First-principles data

Formula  Case  Theory  Remark  Initial-state O 1s core-level shift (CLS) from the mean O binding energy in the defect-free film [eV]  Initial-state chemical shift of the O 1s XPS binding energy from the same atom's defect-free value [eV]
amorphous InGaZnO4 of low density (5.24 g/cm³)  O atom (bonded to 1 In, 1 Ga and 1 Zn; 3.54 Å from the defect) at interstitial H (charge -1; as a hydroxyl; nearest metals Zn at 2.4 Å, In at 2.7 Å, Zn at 2.8 Å, In at 2.9 Å and In at 2.9 Å)  r2SCAN meta-GGA  not checked against measurements; a learned potential made the glass; it may ionize in a larger cell; metals trap two of the electrons, and in HSE06 such forms are almost never as stable as charge +1; without the cell's charged background, about 0.2 eV higher per unit of positive charge; with the core hole its sign may differ  0.00  -0.11